{"formula": "amorphous-phase InGaZnO₄", "case": "O atom (bonded to 2 Ga and 1 Zn; 3.88 Å from the defect) at interstitial H (charge -1; as a hydroxyl; nearest metals In at 2.4 Å, Zn at 2.5 Å, Ga at 2.6 Å, Zn at 2.9 Å and In at 3.0 Å)", "xc": "DFT (r2SCAN)", "remark": "such values missed their lab check; a learned potential made the glass; the structure isn't a minimum in HSE06; it may ionize in a larger cell; metals trap two of the electrons, and in HSE06 such forms are almost never as stable as charge +1", "¹⁷O NMR quadrupolar coupling parameter C_Q [MHz]": 5.32, "asymmetry parameter η of the electric field gradient tensor": 0.61}
{"formula": "amorphous In-Ga-Zn oxide (In:Ga:Zn = 2:1:1)", "case": "O atom (bonded to 3 In and 1 Zn; 3.63 Å from the defect) at an O vacancy (charge 0; the missing O was bonded to 4 In; nearest metals In at 1.7 Å, In at 1.9 Å, In at 2.4 Å, In at 2.7 Å and In at 3.6 Å)", "xc": "DFT (r2SCAN)", "remark": "such values missed their lab check; a learned potential made the glass", "¹⁷O NMR quadrupolar coupling parameter C_Q [MHz]": -3.71, "asymmetry parameter η of the electric field gradient tensor": 0.45}